Computed values

HSE06 run on Rb₃Cd₂MnF₉ (P3̄m1, no. 164) finished: calculated energy band gap = 3.64 eV
r2SCAN+U shifted to the HSE06 gap run on MnGe₂F₆ (P2₁/c, no. 14) finished: long-wavelength refractive index = 1.60, ion-clamped dielectric constant = 2.54, index of refraction at 589 nm = 1.62, optical anisotropy Δn in the long-wavelength limit = 0.102, optical anisotropy Δn (589 nm) = 0.120, Abbe number Vd = 31
HSE06 run on NaGa4I5 (I4/m) finished: calculated energy band gap = 2.22 eV
r²SCAN run on CaHfIrO₆ (P3̄1c, no. 163) finished: E_coh (SOC) = 5.81 eV/atom
r²SCAN run on ScZn₄Al (C2/m, no. 12) finished: Zn quadrupolar coupling constant CQ (absolute value) = 17.3 MHz, highest pure quadrupole resonance frequency of zinc = 5.15 MHz, principal component of the electric field gradient at the aluminum site = -2.71 ×10²¹ V/m², EFG asymmetry parameter η at the Al site = 0.16, Al quadrupolar coupling constant CQ (absolute value) = 9.62 MHz, highest pure quadrupole resonance frequency of aluminum = 2.87 MHz
r²SCAN run on Li₄Ba₂SrP₄ (Immm, no. 71) finished: distance to the convex hull = 6 meV atom⁻¹, cohesion energy = 3.40 eV/atom, density ρ = 3.61 g/cm^3
r²SCAN run on MgZr2Ga2 (P4/mbm) finished: zirconium 4d density of states at the Fermi energy per eV per zirconium atom = 0.60, gallium 4s density of states at the Fermi energy per eV per gallium atom = 0.003, gallium 4p density of states at the Fermi energy per eV per gallium atom = 0.15
r2SCAN+U shifted to the HSE06 gap run on MgIn₂VO₆ (P1, no. 1) finished: 589 nm refractive index for polarization 46° off the c-axis = 2.06, real part of the refractive index at 589 nm with the electric field 12° off the b axis = 2.14, RI at 589 nm (vibration direction 26° from a) = 2.21
r²SCAN run on (C2H5N4)(NO3) (Cc) finished: r2SCAN band gap before spin-orbit correction = 4.01 eV
r²SCAN run on Pd3Au3Ga2 (P-62m) finished: Im ε_inter at ħω = 0.5 eV = 77, Im ε_inter at ħω = 0.75 eV = 42, Im ε_inter at ħω = 1 eV = 21, Im ε_inter at ħω = 1.25 eV = 13, Im ε_inter at ħω = 1.5 eV = 15, Im ε_inter at ħω = 2 eV = 9.7
r2SCAN shifted to the HSE06 gap + spin-orbit coupling run on Sr₃Th₃UN₈ (R3̄m, no. 166) finished: ordinary refractive index at 589 nm = 2.81, index of refraction along c at a wavelength of 589 nm = 2.45
r²SCAN run on Co₃Ni₂Pd (C2/m, no. 12) finished: μ_0M_s = 1.25 T, P(EF) = -67 %
r²SCAN run on RhTi4S8 (C2/m) finished: E_f = -1.43 eV/atom
r2SCAN+U+rVV10 run on BeFe₂Br₈ (P1, no. 1) finished: valence-band separation Ev1 − Ev2 within the VBM spin channel = 0.03 eV
r²SCAN run on Y₃Cu₄Ag₂ (C2/m, no. 12) finished: Im ε_inter at ħω = 0.5 eV = 94, Im ε_inter at ħω = 0.75 eV = 61, Im ε_inter at ħω = 1 eV = 41, Im ε_inter at ħω = 1.25 eV = 29, Im ε_inter at ħω = 1.5 eV = 18, Im ε_inter at ħω = 2 eV = 8.3
r²SCAN run on La₂PdGa₂ (C2/m, no. 12) finished: 5d orbital population per La atom (occupied states) = 2.2, barycentre of the filled part of the La 5d band referenced to the Fermi energy = -2.08 eV, 4f orbital population per La atom (occupied states) = 0.2, barycentre of the filled part of the La 4f band referenced to the Fermi energy = -1.66 eV, 4d orbital population per Pd atom (occupied states) = 9.2, barycentre of the filled part of the Pd 4d band referenced to the Fermi energy = -3.56 eV